Computed values

Within rev-vdW-DF2, rhombohedral GeSb2SeTe3 in R3m is found to have a formation energy of -0.16 eV atom⁻¹.
A sheet of MgCdCl4 was studied in DFT-PBE, where its electron affinity (EA) equals 3.79 eV.